First-principles data

Crystal	Space group	System	Theory	Remark	Result
AcK$_2$SbTe$_4$	#10	-	r²SCAN	-	atomic volume 39 Å³ per atom
ordered CsGaBr$_{0.5}$Cl$_{2.5}$	#1	+2% biaxial strain in (001), no Poisson relaxation	GGA-PBEsol	-	theoretical band gap 3.5 eV
NbWTiC$_3$ (niobium tungsten titanium carbide)	#38	-	HISS	-	atomic volume 11 Å³ per atom
Pt6CdAg3	Pm	+2.25% biaxial strain in the (010) plane	HSE	doubtful	energy relative to the unstrained structure 15.37 meV atom⁻¹
Sn2SSe2Te	P3m1	-	r²SCAN+rVV10	-	ΔE$_f$ -0.4 eV per atom
Nb-Ru-Al compound NbRuAl$_2$	#123	-	r²SCAN	-	density 6.871 g/cc; ⟨d$_{NN}$⟩ 2.620 angstrom; unit-cell parameter a 2.973 angstrom; c lattice constant 6.782 angstrom; average nearest-neighbor distance at the 8-coordinate Ru site 2.530 angstrom
V$_2$Ir$_3$Si (vanadium iridium silicide)	#123	-	GGA-PBEsol	without LO-TO splitting	highest-frequency Γ mode without LO–TO splitting 413 cm^-1
F$_2$H$_8$NP	#216	-	LDA	doubtful: the cell and its end members may not have kept one structure	mixing enthalpy with respect to P$\bar{4}$3m H$_4$NF and P$\bar{4}$3m H$_4$PF 38.44 meV atom⁻¹
ZrRu$_4$Zn$_2$Ge (zirconium ruthenium zinc germanide)	#123	-	AM05	-	ΔE$_f$ -0.3 eV per atom
BrF$_2$Rb	#194	-	rMGGAC	-	directionally averaged hole effective mass (harmonic mean) 3.113 m₀
MgRhN (magnesium rhodium nitride)	#131	-	GGA-PBEsol	-	density of states N(E) averaged over approximately E$_F$ ± 0.4 eV 0.364 states/eV per atom
Ga$_2$SSe$_3$Zn	#8	-	GGA-PBEsol	-	ΔE$_f$ -0.6 eV per atom
Mo-Rh-Pt compound MoRhPt	#107	-	PET-OMAD-S (machine-learned potential)	-	min. optical phonon freq. at Γ (imag. as negative) 116.3 cm^-1
Al$_4$As$_5$B	#160	-	PET-OMAD-S (machine-learned potential)	-	atomic volume 21 Å³ per atom
Ti$_6$Al$_2$C (titanium aluminum carbide)	#123	-	HSE	-	min. optical phonon freq. at Γ (imag. as negative) 153.5 cm^-1
Ti-Pb compound Ti$_5$Pb	#65	-	r²SCAN	-	density of states N(E) averaged over approximately E$_F$ ± 0.2 eV 1.129 states/eV per atom